Simulation summary

Within HSE06+BSE, post-perovskite MgGeO3 [Cmcm] is found to have a BSE refractive index at 589 nm of 1.976. Measurements on MgGeO3 (phase not stated) find a refractive index of 1.741 (at 589 nm, least principal value).
Within GAM, ZrAu2Ga [Fm-3m] is found to have a V/N of 18.7 Å^3/atom.
Co2PtTe6 [P-31m] was studied in hybrid DFT (HSE06), where its average DOS within approximately ±0.2 eV of the Fermi level equals 0.326 states/eV per atom.
Within DFT-PBEsol, AsIn8N7 [Pm] is found to have an average DOS within approximately ±0.4 eV of the Fermi level of 0.064 states/eV per atom.
Within hybrid DFT (HSE06), Se substituting for Zn in chalcopyrite ZnGeAs2 [I-42d] (1 in 16) (remark: doubtful: it includes the strain energy of another functional's geometry) is found to have a ΔE_sub of 2.87 eV.
The (100) surface of Ge3Ni2O8 [C2/m] (9.4 Å thin film) was studied in r2SCAN+rVV10, where its net magnetic moment μ equals 0.31 Bohr magnetons per atom.
The (110) surface of LiNi2Si [Fm-3m] (9.7 Å thin film) was studied in DFT (r2SCAN), where its calculated energy band gap equals 0.00 eV.
V_In⁰ (next to 2 As and 2 P) in As2Ga3In3P4 [Pmm2] (24 atoms per supercell, pure elements as reference) was studied in hybrid DFT (HSE06) (remark: doubtful: it includes the strain energy of another functional's geometry), where its defect formation enthalpy ΔHf equals 2.96 eV.
The (100) surface of Ca2Ni2Zn [Immm] (8.2 Å film) was studied in r2SCAN+rVV10, where its surface energy per unit area equals 1.16 J m-2.
Within DFT (r2SCAN), the (110) surface of Pd3PtW2 [Pmm2] (4.5 Å thin film) is found to have an avg. NN distance rNN of 2.588 Å, a geometric slab thickness excluding atomic radii of 2.470 Å and a shortest interatomic distance of 2.413 Å.
Within DFT (r2SCAN), P_O in a sheet of germanium monoxide (site fraction 1/16) is found to have a lattice constant a of 2.980 Å, a cell length b of 4.391 Å, a vertical distance between the top and bottom atoms of 2.831 Å, an average distance from the dopant site to its 3 nearest neighbors of 2.380 Å and a relative variation of the area per atom of 2.022 %.
Within MACE-MPA-0 (machine-learned potential), V_Ga⁰ (site 2 of 3) in AlGa3In2Sb6 [Pm] (24 atoms per supercell, pure elements as reference) is found to have a defect formation enthalpy ΔHf of 1.40 eV.
The (10-11) surface of TiRh3 [P63/mmc] (9.5 Å film) was studied in SevenNet-0 (machine-learned potential), where its surface energy per unit area equals 2.23 J m-2.
Ga_Zn⁰ in GaNOZn [Pmc21] (32-site supercell) was studied in AM05, where its calculated largest Eg near the Fermi energy equals 1.263 eV and its calculated gap between the highest occupied and lowest unoccupied levels equals 0.000 eV.
V_O⁰ (site 2 of 3) in α-B2CuO6Sr2 (44-site supercell) was studied in DFT-PBEsol, where its mean outward displacement of first-shell atoms from the defect site equals -0.144 Å and its greatest distance moved by any host atom equals 0.608 Å.
V_Mg⁰ (8-fold site) in Mg3Pd4Sb [R-3m] (32 atoms per supercell, pure elements as reference) was studied in PET-OMAD-S (machine-learned potential), where its defect formation enthalpy ΔHf equals 2.43 eV.